PBEsol predicts that a Nb$_4$Mo$_3$Cr(110) slab (P4/mmm, no. 123) (film thickness 6.7 Å) has a highest spin moment of any atom of 1.431 Bohr magnetons.

BEEF-vdW predicts that Rh$_{\mathrm{Pt}}^{×}$ in FeRh$_2$Pt (P4/mmm, no. 123) (32-atom supercell) has an electronic DOS in a window of about ±0.4 eV centered on the Fermi energy of 0.972 states/eV per atom, a spin polarization ratio near the Fermi energy of 3.25 %, a total magnetization of the cell of 32 Bohr magnetons and a highest spin moment of any atom of 3.110 Bohr magnetons.